Calculated properties

Cl adatom on Si-terminated tetragonal MoSi$_2$(112) at an initial O coverage of 12.1 nm⁻², lateral cell area: 1.24 nm² / rev-vdW-DF2 (remark: the surface itself rearranges; the layer has a lower arrangement that the search missed; may include a further rebuilding of the surface) / shortest adsorbate-to-substrate Cl–Si bond distance: 2.08 angstrom